First-principles data

When a La atom occupying a Sr lattice site in orthorhombic distrontium silicide (site 4c at 0.15 0.25 0.58) is calculated with hybrid DFT (HSE06) (remark: further charges may be stable), the transition level above valence band (+1/0) is 0.82 eV and the transition level below conduction band (+1/0) is 0.00 eV.
We ran hybrid DFT (HSE06) on a Ru interstitial in cubic scandium sesquioxide (remark: further charges may be stable) and found that its transition level above valence band (+4/+3) is 0.44 eV, its transition level below conduction band (+4/+3) is 5.28 eV, its transition level above valence band (+3/+2) is 1.43 eV, its transition level below conduction band (+3/+2) is 4.28 eV, its transition level above valence band (+2/+1) is 4.03 eV and its transition level below conduction band (+2/+1) is 1.69 eV.
We ran DFT (r2SCAN) on B on C's site next to Mg on Si's site in 4H-SiC (P63mc) (remark: B_C–Mg_Si can rearrange into a lower defect) and found that its transition level above valence band (-1/-2) is 1.44 eV and its transition level above valence band (-2/-3) is 2.68 eV.
When a F atom occupying an O lattice site in Mg6TiO8 (Fm-3m) (site 24e at 0.23 0 0) is calculated with r2SCAN with HSE06 band edges, the transition level above valence band (+1/0) is 4.65 eV and the transition level below conduction band (+1/0) is 0.82 eV.
We ran hybrid DFT (HSE06) on interstitial Sb in SbP5O14 (Pnma) and found that its transition level above valence band (+5/+3) is 1.53 eV, its transition level below conduction band (+5/+3) is 4.79 eV, its transition level above valence band (+3/+1) is 3.35 eV and its transition level below conduction band (+3/+1) is 2.98 eV.
When S on Sb's site in RbSbS2 (P-1) (site 2i at 0.31 0.42 0.85) is calculated with hybrid DFT (HSE06), the transition level above valence band (+1/-1) is 1.03 eV and the transition level below conduction band (+1/-1) is 1.66 eV.
When a Ba-on-Sn antisite defect in BaSnS3 (Pnma) is calculated with hybrid DFT (HSE06) (remark: further charges may be stable), the transition level above valence band (0/-1) is 0.17 eV, the transition level below conduction band (0/-1) is 1.51 eV, the transition level above valence band (-1/-2) is 0.97 eV and the transition level below conduction band (-1/-2) is 0.71 eV.
When a P interstitial in ferroelectric orthorhombic hafnium(IV) oxide is calculated with DD-RSH-CAM, the transition level above valence band (+5/+3) is 3.32 eV, the transition level below conduction band (+5/+3) is 3.87 eV, the transition level above valence band (+3/+1) is 4.33 eV, the transition level below conduction band (+3/+1) is 2.86 eV, the transition level above valence band (+1/-1) is 4.56 eV and the transition level below conduction band (+1/-1) is 2.62 eV.